DFT results

When a C atom (in C13H17HfO; bonded to 3 H and C; C-C 1.50 Å) of the adsorbed product of the step O-H* + Hf(MeCp)2Me(OMe) → O-Hf(MeCp)2(OMe)* + CH4 on surface-hydroxylated (0001) α-Al₂O₃ (areal density of bridging OH = 15.3 nm⁻²) (coverage = 0.73/nm2) is calculated with HSE06 ΔSCF on r2SCAN+rVV10 geometries (remark: not checked against measurements; the product may have lower forms), the core-level C 1s binding-energy shift (relative to C bonded to 3 H and C in gaseous Hf(MeCp)2Me(OMe)) is -1.19 eV.